- monolayer of In2Se2Te adopting the α-In2Se3 structure, layer sequence Te–In–Se–In–Se from top to bottom, reversed form, fourfold metal above, in the cell of the polar form with fourfold metal below: r²SCAN (remark: not checked against measurements) valence band edge Ev relative to the vacuum above the top surface -5.301 eV, energy of the conduction band bottom with the top-side vacuum level set to zero -3.558 eV